formula; space group; system; functional; V/N [Å³/atom]
CuAgB₂S₄; I4̄, #82; biaxial ε_∥ = -1.2%, (100) plane; PET-OMat-S+D3(BJ) (machine-learned potential); 14.6
Na₂YScSeS₃; Pm, #6; -; MACE-MPA-0 (machine-learned potential); 22.6
BiSbTe; C2/m, #12; under 1 GPa; r²SCAN+D3(BJ); 32.9
LaAsO4; I41/a; -; TM; 13.3